Task: estimate the DFT-r2SCAN result for an O atom (bonded to 1 In, 1 Ga and 1 Zn; 2.82 Å from the defect) at an O vacancy (charge 0; the missing O was bonded to 2 In and 1 Ga; nearest metals Ga at 1.5 Å, In at 1.7 Å, In at 2.5 Å, Ga at 2.8 Å and Zn at 3.1 Å) in In-Ga-Zn oxide (amorphous, 2:3:1 metal atomic ratio) (remark: not checked against measurements; a learned potential made the glass; with the core hole its sign may differ).
Answer: initial-state O 1s core-level shift (CLS) from the mean O binding energy in the defect-free film -0.17 eV and defect-induced initial-state shift in the O 1s binding energy of the same atom 0.18 eV

Task: estimate the HSE06-D3(BJ)//r²SCAN+rVV10 result for the etch step (*N)Si(OH)3 + H2O(g) → *NH + Si(OH)4(g) (H2O breaking the last Si-N back bond, with a neighbouring group of the surface as the proton's relay; once the site has reacted with 2 H2O) on β-Si₃N₄(0001) surface with 6.0 OH groups and 6.0 NH groups per nm² (A_cell = 1.50 nm²) (remark: not checked against measurements; the reference surface relaxed to a lower form; the surface is metastable, as it has a lower form).
Answer: pre-reaction adsorption energy (negative = favorable) -0.62 eV, ΔE_rxn with reactants and products at infinite separation 0.36 eV, net energy change from separated reactants to separated products at the best site located 0.04 eV and energy of the adsorbed products relative to the separated reactants -0.69 eV

Task: estimate the harmonic transition-state theory on r²SCAN+rVV10//rev-vdW-DF2 result for the reaction Al(C2H5)(Cp)* → Al(Cp)* + C2H5* on Al-terminated D023-ZrAl3(110) (remark: the same calculation in rev-vdW-DF2 missed its lab check on barriers; no saddle, as the path falls straight to the products).
Answer: log10 of the forward rate constant in s⁻¹ at 200 °C 12.6, log10 of the forward rate constant in s⁻¹ at 300 °C 12.6, log10 of the forward rate constant in s⁻¹ at 400 °C 12.6 and log10 of the reverse rate constant in s⁻¹ at 300 °C, per site at unit coverages 10.6

Q: What does rev-vdW-DF2 give for the dissociation of adsorbed HCOOH into COOH* and H* on Ru(0001) bearing 1.3 hexafluoroacetylacetonate per nm² (1.59 nm² cell, hfac: hexafluoroacetylacetonate) (remark: this method missed its lab check on clean surfaces' barriers; any barrier to entering the layer is left out)?
A: The transition-state energy relative to the gas-phase reactant is -0.73 eV.